1. Ge [P43212]: hybrid DFT (HSE06) enthalpy of formation 0.17 eV per atom
2. Cr1 N1 [P63/mmc]: DFT (r2SCAN) elastic shear modulus 199.1 GPa, elastic modulus (E) 478 GPa [experiment: Cr1 N1 (Fm-3m): Young's modulus 400 GPa (298 K)]
3. Al1 Bi1 Pt1 Se4 [P21/m]: r2SCAN+rVV10 ρ_calc 7.06 g/cm³, energy relative to the most stable decomposition products 87 meV per atom, cohesive energy of the solid 3.88 eV per atom
4. β-BiNbO4: DFT (r2SCAN) bulk modulus 88 GPa
5. Hf1 Mn1 N2 [Pna21]: hybrid DFT (HSE06) theoretical E_gap 2.53 eV
6. Hf1 O6 Zr2 [Pca21]: DFT (r2SCAN) ρ_calc 7.46 g/cm³, energy relative to the most stable decomposition products 18 meV per atom, cohesive energy of the solid 7.61 eV per atom
7. C2 Zr7 [R3m]: DFT (r2SCAN) net magnetization 0.00 Bohr magnetons per atom
8. ordered Sn0.5Ge0.5 [P21/m]: DFT (r2SCAN) elastic shear modulus 35 GPa, elastic modulus (E) 85 GPa